[B3LYP] MgPb2SSe2 (#156) (remark: doubtful: this method may have relaxed the cell to another structure than the given one): calculated bandgap energy = 1.58 eV
[LC-ωPBE] AsSeCl (P63mc): calculated direct gap Eg,dir = 5.718 eV
[vdW-DF2] BaSc2Ag3 (#123): calculated bandgap energy = 0.00 eV
[DFT (PBEsol)] Hf2VSSe5 (#156), fixed Hf2SnSSe5 cell: DOS within ~0.2 eV of EF = 0.366 states/eV per atom, spin polarization near EF = 75.14 %, largest local magnetic moment (spin contribution) = 1.716 Bohr magnetons
[hybrid DFT (HSE06)] PdSbAs (Pmn21), +1.6% biaxial strain in the (001) plane: lowest zone-center optical phonon frequency (negative if imaginary) = 82.67 cm^-1
[HSE12s] Cd2MgSeTe2 (#8): calculated bandgap energy = 1.96 eV
[hybrid DFT (HSE06)] MgHgSn2As4 (I-4): formation energy per atom = -0.24 eV atom⁻¹
[PET-OMAD-S (machine-learned potential)] BaSrCdAs2 (#36): lowest zone-center optical phonon frequency (negative if imaginary) = 60.73 cm^-1
[BEEF-vdW] MgScPt (#63): lowest zone-center optical phonon frequency (negative if imaginary) = 64.88 cm^-1
[BLYP] B2 magnesium oxide: E − E_rocksalt = 799.9 meV/atom
[DFT (PBEsol)] In2BAlSb4 (#6): DOS within ~0.2 eV of EF = 0.099 states/eV per atom
[MS1] Sn6SiO8 (#216): calculated direct gap Eg,dir = 1.904 eV